Fr2KCuF6 [Fm-3m, #225] was studied in DFT-r2SCAN, where its mean atoms-in-molecules (AIM) basin volume for Fr equals 36.3 Å^3, its mean atoms-in-molecules (AIM) basin volume for K equals 18.3 Å^3, its mean atoms-in-molecules (AIM) basin volume for Cu equals 7.1 Å^3 and its mean atoms-in-molecules (AIM) basin volume for F equals 14.6 Å^3.
Sc4Pd2Zn [R-3m] was studied in DFT-r2SCAN, where its mean atoms-in-molecules (AIM) basin volume for Sc equals 12.7 Å^3, its mean atoms-in-molecules (AIM) basin volume for Pd equals 33.6 Å^3 and its mean atoms-in-molecules (AIM) basin volume for Zn equals 21.1 Å^3.